DFT results

Cu$_{2}$ReBr$_{6}$, isolated sheet by GGA-PBE => ionization potential 5.63 eV
Pt$_{3}$N (P6$_{3}$22, hexagonal) by HSE => theoretical band gap 0.00 eV
Cd$_{4}$Se$_{2}$STe (Pmm2, orthorhombic), ε_[100] = +3%, uniaxial by HSE06@PBE => theoretical smallest direct gap 1.214 eV
GaScBN$_{3}$ (P3m1, trigonal) by GGA-PBE => mean electron effective mass 0.90 electron masses